{"compound": "TlAlP2", "space_group": "I-42d, no. 122", "method": "DFT-r2SCAN", "density [g/cm³]": 5.154, "mean distance to the nearest neighbour [Å]": 2.431, "lattice constant a [Å]": 5.751, "lattice constant c [Å]": 11.43, "mean distance from the P site to its 4 nearest neighbours [Å]": 2.491}